Relaxed structures from a DFT study of N on O's site near the interface of amorphous Al2O3 on amorphous InGaZn4O7

They can include metastable forms and reference structures, such as a clean host or a free molecule. Learned potentials proposed many of the starting structures, and made any amorphous part.

A periodic cell (Al104Ga22In22NO309Zn88, net moment 1 μB), relaxed in HSE06:
546
Lattice="11 11 0 -11 11 0 0 0 25.5228" pbc="T T T"
Zn 3.569 4.385 0.036
Al -7.384 12.34 0.029
Al 3.62 12.343 0.025
Zn 3.566 15.388 0.04
Zn 0.557 1.336 0.198
O -2.439 7.755 0.164
Zn 0.558 12.341 0.162
O -5.483 14.882 0.159
O 5.516 14.885 0.162
O -2.433 18.76 0.161
Al -0.312 4.584 0.328
Zn 2.242 6.967 0.346
Al -0.315 15.589 0.329
Zn -0.484 7.904 0.422
Zn -5.914 8.624 0.355
Zn 5.086 8.635 0.353
Zn 2.242 17.967 0.356
Zn -0.48 18.911 0.446
Ga -4.361 11.486 0.488
Ga 6.644 11.493 0.494
O -4 9.719 0.561
O 7.004 9.726 0.555
In -3.426 5.821 0.659
In -3.436 16.821 0.659
O -7.802 8.83 0.763
O 3.196 8.839 0.759
O 2.989 5.61 1.415
O -4.996 7.197 1.411
O 5.993 7.206 1.398
Zn -2.381 13.275 1.401
Zn 8.624 13.277 1.42
O 2.992 16.608 1.426
O -7.043 12.847 1.688
O 3.962 12.854 1.683
O -0.563 1.544 1.838
O -0.56 12.545 1.806
O -3.225 14.944 2.046
O -3.221 3.967 2.055
O -0.132 4.477 2.112
O 0.865 7.601 2.094
In -3.26 8.444 2.103
In 7.75 8.444 2.092
O -4.132 12.341 2.095
O 6.865 12.355 2.099
O -0.137 15.471 2.115
O 0.859 18.6 2.117
In -5.279 14.177 2.253
In 5.729 14.196 2.254
Zn 4.459 6.517 2.363
Zn 4.458 17.523 2.379
O -2.361 6.575 2.541
O -2.418 17.553 2.527
Zn 1.362 5.7 2.564
Zn -8.629 8.899 2.608
Zn 2.374 8.893 2.594
Zn 1.358 16.705 2.578
Zn -0.294 10.885 2.763
Zn 10.75 10.884 2.822
O -1.465 9.347 2.934
O -1.459 20.355 2.929
O -9.307 10.675 3.009
O 1.68 10.68 3.031
Ga -7.946 11.947 3.048
Ga 3.062 11.96 3.039
Zn 0.342 13.774 3.146
Zn 0.336 2.792 3.155
O 4.855 4.855 3.28
O 4.886 15.876 3.301
Zn -0.503 7.697 3.542
In -2.062 4.819 3.632
O -7.21 7.909 3.627
O 3.793 7.907 3.612
O -4.041 9.573 3.633
O 6.948 9.59 3.599
In -2.036 15.795 3.596
Zn -0.492 18.722 3.597
O 2.179 2.441 3.791
O -6.592 11.008 3.843
Zn -4.686 11.635 3.849
O 2.186 13.441 3.79
O 4.391 11.01 3.85
Zn 6.293 11.643 3.851
O 1.958 5.463 4.44
Zn -5.72 8.947 4.439
Zn 5.304 8.918 4.424
O -5.454 13.533 4.356
O 5.542 13.546 4.353
O 1.978 16.448 4.442
In 3.434 3.852 4.628
Ga -2.356 10.005 4.584
Ga 8.62 10.005 4.561
In 3.46 14.848 4.624
O -0.787 3.397 4.687
O -0.782 14.348 4.686
Zn -5.235 5.715 4.834
O 10.264 11.139 4.799
O -0.723 11.152 4.76
Zn -5.25 16.688 4.792
O 0.926 8.386 4.874
O 0.904 19.346 4.934
O -1.038 6.307 5.011
O -1.016 17.232 4.955
Zn 2.61 7.313 5.074
Zn 1.043 10.339 5.11
Zn 2.601 18.308 5.09
O -3.422 15.984 5.232
O -3.413 5.011 5.283
O -3.321 11.422 5.349
O 7.665 11.414 5.346
Zn -10.054 10.28 5.35
O 6.332 7.337 5.515
O -4.648 7.365 5.561
O -2.067 19.553 5.647
In 0.386 4.835 5.734
Zn 4.245 11.428 5.743
Zn -6.734 11.479 5.724
In 0.403 15.805 5.722
O -2.071 8.626 5.77
Ga -2.884 17.801 5.825
Ga -2.871 6.86 5.901
Zn 9.414 12.532 5.94
Zn -1.566 12.562 5.903
O -6.358 15.631 6.073
O 4.647 15.637 6.085
O -5.909 9.745 6.202
O 5.126 9.722 6.186
O -8.582 11.234 6.216
O 2.387 11.188 6.214
In -4.549 14.219 6.17
In 6.443 14.212 6.184
In -0.257 7.95 6.597
O 1.807 3.593 6.676
O 1.815 14.563 6.676
In -0.29 18.898 6.679
O 3.241 7.726 6.85
Zn -4.36 10.807 6.907
Zn 6.635 10.816 6.918
O 3.256 18.737 6.857
Zn 1.525 1.673 7.036
O -5.617 12.463 7.025
O 5.354 12.454 7.011
Zn 1.523 12.646 7.04
O 8.18 13.439 7.149
O -2.808 13.459 7.137
Zn -5.661 8.13 7.23
Zn 5.305 8.104 7.196
O 0.558 6.163 7.416
O 0.608 17.102 7.437
O 0.729 20.507 7.447
Zn -8.205 9.596 7.451
Zn 2.725 9.572 7.481
O -0.294 1.479 7.602
O 0.729 9.415 7.587
O -0.3 12.472 7.592
O -2.264 6.913 7.726
N -2.185 18.1 7.653
Zn 4.687 5.124 7.959
Zn 4.695 16.111 7.973
Zn 2.314 6.797 8.247
O 6.264 15.04 8.191
O -4.73 15.068 8.18
Zn 2.362 17.783 8.249
Ga 1.974 3.845 8.53
O -5.394 6.755 8.541
O 5.603 6.773 8.538
O -4.226 9.653 8.451
O 6.779 9.732 8.494
Zn -1.3 13.876 8.522
Ga 1.98 14.833 8.526
Zn -1.298 2.864 8.552
Zn -6.758 12.196 8.58
Zn 4.239 12.178 8.581
Zn 0.031 10.844 8.659
Zn 0.05 21.844 8.664
Zn -3.683 5.636 8.829
Zn -4.011 13.379 8.785
Zn 6.999 13.365 8.813
O -7.148 10.314 8.93
O 3.822 10.302 8.923
O -8.434 13.134 8.904
O 2.565 13.119 8.903
Zn -3.706 16.664 8.853
Zn -0.745 5.731 8.961
Zn -0.643 16.704 9.011
O 3.125 5.13 9.11
In -2.654 8.526 9.131
O 3.13 16.114 9.125
In 8.311 8.567 9.187
O -2.205 4.476 9.345
O -2.182 15.544 9.286
O 0.404 4.022 9.431
O 0.42 14.989 9.459
O 9.533 10.148 9.738
O -1.508 10.155 9.711
O 2.39 7.726 9.883
O -5.304 12.429 9.93
O 5.682 12.414 9.943
O 2.372 18.754 9.861
Zn -5.28 10.254 10.093
Zn 5.706 10.274 10.122
O -2.427 13.092 10.068
O 8.566 13.054 10.09
O -0.537 7.133 10.276
O -9.808 10.978 10.264
O 1.171 10.978 10.268
O -0.503 18.111 10.313
O -3.448 7.112 10.412
Zn -5.455 7.287 10.402
Zn 5.519 7.301 10.403
O -3.466 18.103 10.44
In -8.132 9.628 10.697
In 2.847 9.622 10.696
Ga -2.432 11.415 10.829
Ga 8.585 11.391 10.852
In -8.841 12.706 10.988
In 2.148 12.698 10.985
Ga -2.571 3.69 11.114
Ga 1.1 7.271 11.075
Ga -2.565 14.703 11.104
Ga 1.133 18.276 11.098
Zn 3.474 5.121 11.231
O -6.22 8.854 11.245
Zn 3.494 16.105 11.239
O 4.768 8.867 11.253
O -4.381 14.921 11.341
Zn 0.412 4.408 11.395
Zn -0.221 9.987 11.409
O -3.827 10.445 11.389
O 7.199 10.394 11.39
Ga -5.582 13.491 11.394
Ga 5.409 13.479 11.406
O 6.61 14.9 11.365
Zn 0.438 15.405 11.426
Zn -0.19 20.993 11.425
O -7.283 14.199 11.502
O 3.709 14.185 11.513
Zn -2.009 6.972 11.733
Zn -1.998 17.971 11.734
O -7.501 11.331 11.822
O 3.484 11.323 11.828
O -1.386 15.933 11.838
O -1.396 4.942 11.851
O -6.04 6.154 11.95
O 4.947 6.159 11.948
O 1.199 8.825 12.046
O 1.712 5.777 12.062
O 1.739 16.776 12.072
O 1.228 19.832 12.063
O 0.744 2.668 12.169
O 9.812 11.446 12.198
O -1.199 11.46 12.169
O 0.749 13.662 12.184
O -1.588 8.673 12.653
O -1.573 19.662 12.663
Zn -4.523 5.304 12.79
Zn -4.525 16.317 12.778
O -2.534 2.645 12.899
O -2.538 13.653 12.89
Zn -6.256 7.862 12.984
Zn 4.736 7.866 12.988
Zn -3.249 9.607 13.027
Zn 7.765 9.589 13.045
Ga -0.801 1.999 13.146
O 5.635 12.636 13.141
O -5.361 12.654 13.133
Ga -0.808 12.998 13.14
Al -6.868 11.547 13.422
Al 4.122 11.537 13.427
O -2.995 6.251 13.617
O -2.99 17.248 13.614
Zn 0.029 8.591 13.699
Zn 0.04 19.587 13.708
Zn -1.33 5.297 13.803
Zn -1.328 16.295 13.801
O 3.012 7.545 13.89
O 3.024 18.544 13.896
Al 2.013 6.081 14.039
O -4.649 8.342 14.108
O 6.349 8.335 14.11
Ga -3.878 13.436 14.121
Ga 7.121 13.426 14.123
Zn -6.683 14.267 14.083
Zn 4.315 14.255 14.092
Al 2.029 17.078 14.051
Zn 1.581 2.698 14.158
O 2.734 4.441 14.24
O 0.229 6.682 14.239
Zn 1.578 13.686 14.165
O 2.736 15.433 14.248
O 0.241 17.674 14.243
O -6.764 10 14.343
O 4.233 9.99 14.347
O -7.799 12.671 14.293
O 3.197 12.66 14.305
O -4.81 15.082 14.34
O 6.189 15.071 14.347
O 0.205 1.266 14.443
O -0.46 3.746 14.4
O 0.189 12.26 14.441
O -0.465 14.744 14.4
O 7.219 10.644 14.624
O -3.783 10.652 14.618
O 1.244 9.641 14.85
O 1.25 20.643 14.855
Al -3.43 7.326 14.978
Al -8.133 8.935 14.956
Al 2.86 8.929 14.957
Al -3.429 18.321 14.979
Al -5.202 9.772 15.26
Al 5.796 9.768 15.262
Al -10.625 11.013 15.574
Al 0.37 11.01 15.573
O -1.959 7.833 15.85
O -3.198 12.897 15.773
O 7.803 12.893 15.776
O -1.962 18.835 15.85
O 4.346 5.697 16.018
O 1.825 6.015 15.994
O -1.284 10.429 15.969
O 9.721 10.43 15.969
Al -2.87 11.19 15.991
Al 8.132 11.186 15.994
O 4.348 16.691 16.019
O 1.837 17.015 16.003
Al -0.232 3.786 16.116
Al 0.193 6.719 16.062
Al -0.236 14.781 16.117
Al -5.104 15.783 16.061
Al 5.898 15.781 16.063
Al 0.203 17.712 16.067
Al 2.966 4.445 16.152
O -4.189 6.382 16.23
O 4.595 14.247 16.17
O -6.403 14.251 16.166
Al 2.97 15.435 16.158
O -4.188 17.38 16.233
O 1.499 3.266 16.267
O 1.496 14.263 16.268
O -0.893 5.429 16.592
O -7.814 8.421 16.599
O 3.18 8.417 16.6
O -5.666 11.169 16.562
O 5.333 11.166 16.563
O -0.89 16.427 16.593
O -4.634 8.906 16.703
O 6.358 8.901 16.706
O -3.602 4.164 16.98
Al -1.27 8.97 16.974
O -3.601 15.164 16.979
Al -1.266 19.968 16.972
O 0.331 8.196 17.074
O 0.909 11.548 17.074
O -10.091 11.55 17.078
Al -6.157 12.788 17.117
Al 4.843 12.784 17.12
O 0.334 19.194 17.072
O -1.148 2.889 17.249
O -1.15 13.885 17.251
Al 3.507 6.497 17.411
Al 3.504 17.492 17.409
Al 1.623 2.01 17.539
Al -2.449 5.372 17.544
Al 1.62 13.007 17.541
Al -3.036 13.545 17.529
Al 7.966 13.546 17.528
Al -2.449 16.371 17.544
O -3.263 11.015 17.732
O 7.738 11.007 17.733
Al -4.584 7.46 17.794
Al 6.418 7.459 17.797
Al 1.92 8.654 17.839
Al 1.924 19.654 17.836
O 3.068 4.733 17.936
O -7.711 12.538 17.945
O 3.287 12.536 17.947
O 3.07 15.728 17.94
Al -4.918 10.249 17.981
Al 6.082 10.246 17.981
O -4.83 13.344 18.21
O 6.172 13.342 18.21
O -5.983 6.565 18.438
O 5.018 6.565 18.441
O -3.223 6.6 18.566
O 2.414 7.196 18.629
O -3.222 17.599 18.567
O 2.414 18.195 18.628
O -1.518 9.435 18.672
O -1.514 20.433 18.67
O -8.783 10.037 18.843
O 2.216 10.037 18.844
O 1.095 2.949 18.93
O 1.093 13.946 18.933
Al -0.802 3.079 19.102
O -1.834 4.579 19.098
O -5.017 8.823 19.078
O 5.986 8.822 19.082
O -2.21 12.903 19.089
O 8.793 12.9 19.084
Al -0.803 14.078 19.105
O -1.833 15.579 19.098
Al -2.061 11.143 19.239
Al 8.941 11.14 19.238
O -5.912 11.135 19.326
O 5.088 11.134 19.324
Al -7.672 11.341 19.252
Al 3.328 11.341 19.253
Al 2.51 4.19 19.49
Al 2.51 15.188 19.494
Al -5.262 14.101 19.723
Al 5.738 14.1 19.722
O -4.552 4.694 20.053
O 1.136 5.294 20.075
Al -2.823 5.629 20.149
Al -5.813 5.933 20.076
Al 5.189 5.934 20.08
Al -0.997 8.509 20.065
O -7.058 14.11 20.105
O 3.943 14.107 20.108
O -4.551 15.695 20.055
O 1.135 16.295 20.074
Al -0.995 19.508 20.065
O 0.729 8.414 20.15
Al -2.821 16.629 20.15
O 0.73 19.413 20.15
Al 2.027 6.958 20.336
O -0.328 11.255 20.263
O 10.672 11.253 20.263
Al 2.027 17.959 20.335
Al -9.822 10.147 20.424
Al 1.177 10.148 20.424
O -1.673 7.002 20.462
O -1.67 18.001 20.463
O 3.57 5.577 20.637
Al -5.956 8.641 20.566
Al 5.045 8.642 20.569
O -3.244 10.809 20.555
O 7.758 10.812 20.555
O 3.57 16.575 20.637
O -8.556 11.421 20.789
O 2.444 11.422 20.79
O -0.471 3.028 20.94
Al -4.895 11.345 20.862
Al 6.107 11.345 20.858
O -0.471 14.03 20.944
O -7.683 8.328 20.974
O 3.317 8.33 20.975
O -5.098 13.069 21.146
O 5.904 13.068 21.146
O -5.144 7.155 21.187
O 5.855 7.156 21.19
Al 0.571 4.357 21.423
Al 0.567 15.362 21.424
O -1.481 9.189 21.644
O -1.482 20.188 21.643
Al -0.255 1.428 21.666
O -5.703 9.984 21.654
O 5.298 9.988 21.654
Al -0.256 12.428 21.667
Al -6.746 13.63 21.845
Al 4.26 13.63 21.846
O 2.188 3.76 22.042
O -2.626 5.547 22.018
O 2.184 14.763 22.041
O -2.627 16.549 22.019
O 1.837 6.637 22.136
O 1.837 17.636 22.137
Al -1.973 7.295 22.185
Al -2.593 10.488 22.223
Al 8.411 10.491 22.223
Al -1.972 18.297 22.186
O -10.056 10.078 22.36
O 0.944 10.08 22.359
Al 3.282 5.331 22.506
O -1.765 12.127 22.522
O 9.236 12.131 22.522
Al 3.282 16.332 22.505
Al -8.654 11.32 22.58
Al 2.347 11.322 22.579
Al -8.018 8.062 22.742
Al 2.982 8.062 22.742
O -7.043 12.146 22.767
O 3.957 12.148 22.77
O -6.288 15.077 22.817
O 4.713 15.077 22.818
O 1.066 1.621 22.925
O 1.065 12.62 22.932
O -0.215 4.812 22.959
O -3.367 7.928 23.004
O 7.634 7.929 23.006
O -4.164 11.323 22.982
O 6.84 11.323 22.987
O -0.216 15.817 22.961
Al -5.024 7.211 23.077
Al 5.976 7.213 23.08
O -6.786 6.819 23.157
O 4.213 6.82 23.16
Al -2.047 4.586 23.337
O -0.563 7.491 23.264
Al -2.047 15.589 23.339
O -0.562 18.491 23.263
Al -0.387 9.306 23.363
Al -5.936 10.56 23.375
Al 5.069 10.562 23.377
O -3.443 14.38 23.397
O 7.556 14.379 23.399
Al -0.384 20.305 23.368
O -7.743 9.841 23.474
O 3.256 9.844 23.474
Al -3.105 12.659 23.538
Al 7.9 12.659 23.545
Al 0.818 6.354 23.645
Al 0.819 17.358 23.65
Al 1.644 3.263 23.768
Al 1.645 14.272 23.766
O -2.039 9.943 23.887
O 8.966 9.947 23.886
Al -4.959 15.214 23.997
Al 6.042 15.215 23.999
O 2.276 5.088 24.083
O -5.246 8.862 24.076
O 5.752 8.866 24.073
O 2.278 16.091 24.085
O -4.461 5.875 24.209
O 1.936 7.868 24.206
O -4.462 16.874 24.208
O 1.94 18.864 24.21
Al -3.301 8.883 24.545
Al 7.705 8.887 24.544
O -7.988 13.732 24.76
O 3.009 13.735 24.761
Al -8.882 9.565 24.992
Al 2.116 9.569 24.988
O 0.391 3.16 25.094
O -1.923 4.744 25.117
O 0.296 9.534 25.074
O -5.957 11.403 25.07
O 5.048 11.408 25.072
O 0.39 14.17 25.089
O -1.925 15.747 25.118
O 0.299 20.528 25.077
O -2.991 12.461 25.258
O 8.015 12.471 25.267
O 0.345 6.153 25.414
O 0.347 17.157 25.422
O -8.829 11.316 25.477
O 2.175 11.317 25.485
